DFT results

Ag3TeSe4 (Pm-3m), C2/m order with 50% unlike pairs by mBEEF => computed band-gap energy 0.00 eV
RuAgCo2Al4 (I4/mmm, tetragonal) by HSE12s => computed band-gap energy 0.00 eV
MgCdS2 (P3m1, trigonal), +1% (10-10) biaxial strain by HSE06 => computed band-gap energy 2.93 eV
LiBiO3 (R3c, rhombohedral) by HSE06@PBE => computed band-gap energy 1.79 eV; vs experiment: LiBiO3 (Pccn): optical gap 1.8 eV (diffuse reflectance)
AgGaSTe (R3m) by HSE06+D3(BJ) => computed band-gap energy 0.84 eV
Lu3RuGa2Zn3 (P-62m) by SOGGA => computed band-gap energy 0.00 eV
BaCu2O3 (Cmmm, orthorhombic) by MS0 => computed band-gap energy 0.00 eV
Sc4CoCu3 (P4/mmm) by r2SCAN+rVV10 => computed band-gap energy 0.00 eV
Ba2Au2Zn (C2/m, monoclinic), +1.6% (001) biaxial strain by r2SCAN => computed band-gap energy 0.00 eV
Mg3Y3RhAgCu (P-6, hexagonal) by HSE06 => computed band-gap energy 0.00 eV
SmAuGe (Cmc21), -1% biaxial strain in the (0001) plane by PBEsol => computed band-gap energy 0.00 eV
BaSnCu2P2 (P-3m1) by HSE06 => computed band-gap energy 0.00 eV
In4AlP4As (R3m, rhombohedral), -2% (11-20) biaxial strain by HSE06 => computed band-gap energy 1.44 eV
Co2PdPt4 (I4mm, tetragonal) by AM05 => computed band-gap energy 0.00 eV
Sn3Ge7C6 (R3m, rhombohedral) by PBEsol => computed band-gap energy 0.00 eV
C2H6S2 (P212121, orthorhombic), +3% shear, axes [100] and [010] by HISS => computed band-gap energy 5.93 eV
Zr2SnP (P63/mmc, hexagonal) by HSE06 => computed band-gap energy 0.00 eV
In2Al4N3As3 (P3m1, trigonal) by N12 => computed band-gap energy 0.00 eV
ZrPt3Se6Te2 (P3m1, trigonal) by r2SCAN+D3(BJ) => computed band-gap energy 0.00 eV
Ag3Cu2NiIn2 (R3m, rhombohedral), P = 20 GPa by r2SCAN => computed band-gap energy 0.00 eV
MnCo3Pt2Ni2 (P-4m2, tetragonal), P = 4 GPa by r2SCAN => computed band-gap energy 0.00 eV
RbK2Cu3Bi2 (R-3m, rhombohedral) by HSE06 => computed band-gap energy 1.72 eV
Cd6S5Te (R3, rhombohedral), P = 3 GPa by MGGAC => computed band-gap energy 2.09 eV
Pb4STe3 (P4/mmm), +2% uniaxial strain along [001], other dimensions held by PBEsol (remark: doubtful: the gap is so narrow that the bands may be crossed or inverted) => computed band-gap energy 0.08 eV